Simulation summary

| Formula | Symmetry | Theory | Result |
|---|---|---|---|
| Co<sub>5</sub>Na<sub>2</sub>O<sub>10</sub> | P-1 | r²SCAN+U | volume 11.2 Å³ per atom |
| CoZnO<sub>2</sub> | P3m1 | DFT-HSE06 | calculated band gap 2.07 eV |